{"formula": "gaseous WF5Cl⁺", "case": "doublet, cation of: chloropentafluorotungsten", "xc": "ωB97X-D3(BJ)", "zero-point energy [eV]": 0.372, "minimum harmonic frequency ω_min [cm^-1]": 114, "highest ν_harm [cm^-1]": 827}
{"formula": "gaseous RuMe4⁻", "case": "doublet, anion of: tetramethylruthenium", "xc": "ωB97X-D3(BJ)", "zero-point energy [eV]": 3.776}
{"formula": "gaseous Ir(CO)(NO)", "case": "name: carbonyl(nitrosyl)iridium", "xc": "ωB97X-D3(BJ)", "zero-point energy [eV]": 0.440, "minimum harmonic frequency ω_min [cm^-1]": 85, "highest ν_harm [cm^-1]": 2134}
{"formula": "gaseous B(CH2Ph)Cl2", "case": "name: (benzyl)dichloroborane", "xc": "ωB97X-D3(BJ)", "zero-point energy [eV]": 3.457}
{"formula": "gaseous Ca(O2CH)⁻", "case": "singlet, anion of: (formato)calcium", "xc": "ωB97X-D3(BJ)", "zero-point energy [eV]": 0.614, "minimum harmonic frequency ω_min [cm^-1]": 179, "highest ν_harm [cm^-1]": 2940}
{"formula": "gaseous YCl3", "case": "name: yttrium trichloride", "xc": "ωB97X-D3(BJ)", "zero-point energy [eV]": 0.083}
{"formula": "gaseous Hf(NCO)", "case": "name: (isocyanato)hafnium", "xc": "ωB97X-D3(BJ)", "zero-point energy [eV]": 0.348, "minimum harmonic frequency ω_min [cm^-1]": 51, "highest ν_harm [cm^-1]": 2336}
{"formula": "gaseous RuHF3", "case": "name: trifluorohydridoruthenium", "xc": "ωB97X-D3(BJ)", "remark": "a ground state's spin is unsure", "zero-point energy [eV]": 0.401, "minimum harmonic frequency ω_min [cm^-1]": 176, "highest ν_harm [cm^-1]": 2356}
{"formula": "gaseous NiO⁺", "case": "quartet, cation of: nickel monoxide", "xc": "ωB97X-D3(BJ)", "zero-point energy [eV]": 0.041, "harmonic vibrational frequency [cm^-1]": 660}
{"formula": "gaseous RuClBr2⁻", "case": "quintet, anion of: dibromochlororuthenium", "xc": "ωB97X-D3(BJ)", "zero-point energy [eV]": 0.059}
{"formula": "gaseous VBr3⁺", "case": "doublet, cation of: vanadium tribromide", "xc": "ωB97X-D3(BJ)", "zero-point energy [eV]": 0.089}
{"formula": "gaseous IrCl3(NH2)", "case": "name: amidotrichloroiridium", "xc": "ωB97X-D3(BJ)", "zero-point energy [eV]": 0.849, "minimum harmonic frequency ω_min [cm^-1]": 73, "highest ν_harm [cm^-1]": 3622}
{"formula": "gaseous Ru(PH3)⁻", "case": "doublet, anion of: (phosphine)ruthenium", "xc": "ωB97X-D3(BJ)", "remark": "a ground state's spin is unsure", "zero-point energy [eV]": 0.709, "minimum harmonic frequency ω_min [cm^-1]": 430, "highest ν_harm [cm^-1]": 2297}
{"formula": "gaseous Ti(NEtMe)4⁺", "case": "doublet, cation of: tetrakis(ethylmethylamido)titanium", "xc": "ωB97X-D3(BJ)", "zero-point energy [eV]": 12.119}
{"formula": "gaseous AsCl2Br", "case": "name: bromodichloroarsine", "xc": "ωB97X-D3(BJ)", "zero-point energy [eV]": 0.100}
{"formula": "gaseous SiCpF3⁺", "case": "doublet, cation of: (cyclopentadienyl)trifluorosilane", "xc": "ωB97X-D3(BJ)", "zero-point energy [eV]": 2.547}
{"formula": "gaseous Ru(acac)3", "case": "name: tris(acetylacetonato)ruthenium", "xc": "ωB97X-D3(BJ)", "zero-point energy [eV]": 9.335}
{"formula": "gaseous As(NMe2)3⁺", "case": "doublet, cation of: tris(dimethylamino)arsine", "xc": "ωB97X-D3(BJ)", "zero-point energy [eV]": 6.786}
{"formula": "gaseous SnCl3(acac)", "case": "name: (acetylacetonato)trichlorotin", "xc": "ωB97X-D3(BJ)", "zero-point energy [eV]": 3.200}
{"formula": "gaseous RuH(PF3)4", "case": "name: hydridotetrakis(trifluorophosphine)ruthenium", "xc": "ωB97X-D3(BJ)", "zero-point energy [eV]": 1.399}
{"formula": "gaseous MoO2Br2⁻", "case": "doublet, anion of: dibromodioxomolybdenum", "xc": "ωB97X-D3(BJ)", "zero-point energy [eV]": 0.211, "minimum harmonic frequency ω_min [cm^-1]": 75, "highest ν_harm [cm^-1]": 1030}
{"formula": "gaseous GeBr2I2", "case": "name: dibromodiiodogermane", "xc": "ωB97X-D3(BJ)", "zero-point energy [eV]": 0.100, "minimum harmonic frequency ω_min [cm^-1]": 61, "highest ν_harm [cm^-1]": 347}
{"formula": "gaseous NFBr", "case": "name: bromofluoronitrogen", "xc": "ωB97X-D3(BJ)", "zero-point energy [eV]": 0.128}
{"formula": "gaseous SiMe(NMe2)2⁻", "case": "singlet, anion of: bis(dimethylamido)(methyl)silicon", "xc": "ωB97X-D3(BJ)", "zero-point energy [eV]": 5.438}
{"formula": "gaseous InF3(thf)", "case": "name: trifluoro(tetrahydrofuran)indium", "xc": "ωB97X-D3(BJ)", "zero-point energy [eV]": 3.412}
{"formula": "gaseous Al(acac)3⁻", "case": "doublet, anion of: tris(acetylacetonato)aluminium", "xc": "ωB97X-D3(BJ)", "zero-point energy [eV]": 9.225}
{"formula": "gaseous SiCl3(StBu)", "case": "name: (tert-butanethiolato)trichlorosilane", "xc": "ωB97X-D3(BJ)", "zero-point energy [eV]": 3.573}
{"formula": "gaseous PhNO2⁺", "case": "doublet, cation of: nitrobenzene", "xc": "ωB97X-D3(BJ)", "zero-point energy [eV]": 2.746}
{"formula": "gaseous AlMe2(OSiH3)⁻", "case": "doublet, anion of: dimethyl(siloxo)aluminium", "xc": "ωB97X-D3(BJ)", "zero-point energy [eV]": 2.708}
{"formula": "gaseous TiCl3(NCO)⁺", "case": "doublet, cation of: trichloro(isocyanato)titanium", "xc": "ωB97X-D3(BJ)", "zero-point energy [eV]": 0.446, "minimum harmonic frequency ω_min [cm^-1]": 22, "highest ν_harm [cm^-1]": 1993}
{"formula": "gaseous Ti(OMe)3(SMe)⁻", "case": "doublet, anion of: (methanethiolato)trimethoxotitanium", "xc": "ωB97X-D3(BJ)", "zero-point energy [eV]": 4.400}
{"formula": "gaseous Fe(acac)2⁺", "case": "sextet, cation of: bis(acetylacetonato)iron", "xc": "ωB97X-D3(BJ)", "zero-point energy [eV]": 6.185}